With r²SCAN, we obtain for CaMgGa2Al in F222 a density of states within about 0.4 eV of the Fermi level of 0.235 states/eV per atom.

Calculations on Ag4Zn2InGa in Cmmm with r²SCAN yield a density of states within about 0.4 eV of the Fermi level of 0.277 states/eV per atom, a highest zone-centre vibration of the computed cell of 170.8 cm⁻¹ and an energy of mixing from Ag2ZnIn and Ag2ZnGa in the I4/mmm structure of 6.251 meV/atom.